Q: What does harmonic transition-state theory on optB88-vdW//rev-vdW-DF2 give for the dissociation of adsorbed MoOF4 into adsorbed MoOF3 and F on Mo(110) (remark: the same calculation in rev-vdW-DF2 missed its lab check on barriers; it probably has a faster way to split)?
A: The log10(k1/s⁻¹), forward step, T = 200 °C is 10.7, the log10(k1/s⁻¹), forward step, T = 300 °C is 11.0, the log10(k1/s⁻¹), forward step, T = 400 °C is 11.2, the log10 of the reverse rate constant in s⁻¹ at 300 °C, per site at unit coverages is 5.1 and the log10 of the reactive sticking probability at 300 °C is 0.0.